Calculations on KLaHf2O6 in Amm2 (at 8 GPa, started as Cm) with DFT (PBE) (remark: doubtful: it includes the strain energy of another functional's geometry) yield a ΔH relative to Amm2 of 0.020 meV atom⁻¹.